DFT results

tin atom replacing aluminum at the Σ3 [1-10](111) symmetric tilt grain boundary in NiAl of CsCl type, 0.57 nm² per solute atom by PBEsol (remark: not checked against measurements) → segregation energy from a substitutional site in bulk NiAl (negative if bound) (most stable site) -0.82 eV